Computed values

ZnAlSbSe (11-20) (R3m), slab: large by the study of adsorption in HSE06+D4 (starting from r2SCAN's structures) -> HSE06-D4 adsorption energy of CO -0.63 eV
MoGe2 (molybdenum digermanide) (C2/m) by DFT (LDA) -> shear modulus G 102 GPa, E 251 GPa
Ca2Hf3Ge4 (Pnma) by DFT-r2SCAN -> shear modulus G 54 GPa, E 133 GPa
SrNdGaO4 (P4/nmm), Hf atom occupying a Ga lattice site by a hydrogen-like model (on r2SCAN's band mass) (remark: a hydrogen-like estimate; 4f levels left out) -> deepest defect transition level measured from the nearer of the VBM and CBM (HSE06) 0.02 eV, Hf donor level below the conduction band minimum (HSE06) 0.02 eV
PdInSb (P4/nmm) by DFT-r2SCAN -> volume per atom 22.8 Å³ per atom
GeTe3 (010) (Pmm2) by r2SCAN+rVV10 -> surface energy σ 0.27 J m-2
Na2SrTeI2 (I4/mmm) by r2SCAN+rVV10 -> magnetization M 0.00 μB/atom
Li3TlGa2O6 (Cmc2_1) by r2SCAN+rVV10 -> shear modulus G 38 GPa, E 101 GPa
MgIr2Ge (Fm-3m) by DFT-r2SCAN -> theoretical density 14.18 g/cc, ΔE vs. competing phases 78 meV/atom, cohesion energy 5.30 eV/atom, electronic DOS g(EF) 0.26 per eV per atom
LiScS2 (R-3m) by DFT-r2SCAN -> bulk modulus B0 59 GPa
VFe3Co4 (R-3m) by DFT-r2SCAN -> average vacancy-set energy 2.06 eV
Tl2Ga2Se3S (C2/c) by DFT-r2SCAN -> theoretical density 6.12 g/cc, ΔE vs. competing phases 7 meV/atom, cohesion energy 3.26 eV/atom